Q: What does r2SCAN+rVV10 give for the reaction In-O-H* + TiCl4 → In-O-TiCl3* + HCl (next cycle's ligand exchange; following O-H* + InMe3 → O-InMe2* + CH4 and then O-InMe2* + H2O → O-InMe(OH)* + CH4 and then O-InMe(OH)* + H2O → O-In(OH)2* + CH4; the grafted In is bonded to one O and one OH of the surface) on α-cristobalite SiO2(101) with 4.9 single silanols per nm² (1.63 nm² cell) (remark: other bonds change too; the starting surface has a lower form)?
A: The change in the slab's outward dipole per supercell on going from the initial surface to the saddle point is -0.41 e Å, the top of the slab's occupied states referenced to vacuum after the step once any gaseous product has left is -8.27 eV, the energy of the slab's lowest unoccupied state relative to the vacuum level after reaction and removal of any gas-phase product is -4.19 eV and the change in outward dipole moment per cell from the pre-reaction to the post-reaction surface (any gaseous product removed) is -0.49 e Å.